Computed values

crystal; system; method; remark; potential energy U, with U = 0 for the slab at rest and the projectile infinitely far away [eV]
bare Si(100), with buckled dimers (p(2×2)); one impact of a neutral 5 eV Cl atom, incident along the normal, aimed at a point 0.1 Å from the highest Si atom, on a line that passes 0.10 Å from Si at the top and 1.82 Å from Si 1.4 Å below the top, slab at 0 K, at the moment of the greatest force on the projectile; r2SCAN+rVV10 on r2SCAN geometries; "not checked against measurements; one trajectory, not a mean"; 0.16